Calculated properties

When an In atom (neighbours O at 2.08, 2.10, 2.14 and 2.24 Å; nearest metal In at 3.26 Å; 2.17 Å from the defect) at an O vacancy (charge +1; the missing O was bonded to 2 In and 2 Zn; nearest metals In at 1.9 Å, In at 2.2 Å, Zn at 2.4 Å, Zn at 3.1 Å and Zn at 3.6 Å) in amorphous InGaZnO$_{4}$ with a low mass density of 5.53 g cm⁻³ is calculated with DFT (r2SCAN) (remark: a learned potential made the glass; this form is never the stable one in HSE06), the net s spin on the atom (in its PAW sphere) is 0.035 electrons, the net p spin on the atom (in its PAW sphere) is 0.017 electrons and the net d spin on the atom (in its PAW sphere) is 0.002 electrons.